| Compound | Space group | Case | Functional | Remark | ¹⁷O principal hyperfine coupling constant (smallest in magnitude) [MHz] | Intermediate-magnitude principal value of the ¹⁷O hyperfine tensor [MHz] | Largest-magnitude principal value of the ¹⁷O hyperfine tensor [MHz] | Core contribution to the ¹⁷O Fermi contact term [MHz] |
|---|---|---|---|---|---|---|---|---|
| α-quartz SiO2 | P3221 | point defect Al_Si, charge +1, spin 1, about C2 symmetry, nucleus: O with 2 Si at 1.59 to 1.63 Å, 2.54 Å from the atom with the most spin, mean of 2 alike | HSE06 | HSE06, which gave the structure, may spread the hole too far | 1.21 | 1.33 | -19.2 | 5.56 |
| baddeleyite-type HfO2 | - | point defect Ti_Hf, charge -2, spin 1, about C1 symmetry, nucleus: O with 3 Hf at 2.10 to 2.18 Å and 1 Ti at 2.25 Å, 2.25 Å from the atom with the most spin | HSE06 | - | 0.19 | 2.29 | 3.40 | 0.46 |